First-principles data

DFT-r2SCAN run on Al3C3Gd (space group #194) finished: 450 nm reflectance = 30 %, 550 nm reflectance = 32 %, 633 nm reflectance = 32 %, 650 nm reflectance = 32 %